[MEAM (force field)] C15 TiCo₂, +3% equibiaxial strain in (110) (remark: without LO-TO splitting): highest optical phonon frequency at Γ = 377 cm-1
[r²SCAN] Cu3Co4Ge2 (P-3m1) (remark: doubtful): ΔE_f = 0.1 eV atom⁻¹